Computed values

MgAlGaHfO6 (space group R3) / PBEsol (remark: doubtful) / directionally averaged hole effective mass (harmonic mean): 2.674 m_0
BaGa2Se4 (space group Cccm) / vdW-DF2 / directionally averaged hole effective mass (harmonic mean): 0.698 m_0
Li2RaGeSe4 (space group I-42m), uniaxially strained by -1.6% along [100] / PBEsol / directionally averaged hole effective mass (harmonic mean): 0.768 m_0 / strain energy: 0.931 meV atom⁻¹ / uniaxial stress (tension positive): -0.704 GPa
Ba3Mg2Cu2As4 (space group P-3m1) / LDA (remark: doubtful: the gap is so narrow that the bands may be inverted) / directionally averaged hole effective mass (harmonic mean): 0.146 m_0
YAuOS (space group Cmme), +2% biaxial strain in the (001) plane, other dimensions held / PBEsol (remark: doubtful) / directionally averaged hole effective mass (harmonic mean): 0.345 m_0
CaMgTi4O10 (space group Amm2) / PBEsol / directionally averaged hole effective mass (harmonic mean): 2.233 m_0
Se (space group C2/c), at a pressure of 2 GPa / PBEsol+D3 (remark: doubtful: the gap is so narrow that the bands may be inverted) / directionally averaged hole effective mass (harmonic mean): 0.173 m_0 [experimental value: Se (trigonal, P3121) at ambient pressure: hole mass = 1.4 m_e (density-of-states)]
PSF3 (space group Pmn21), at a pressure of 4 GPa / vdW-DF-cx / directionally averaged hole effective mass (harmonic mean): 1.605 m_0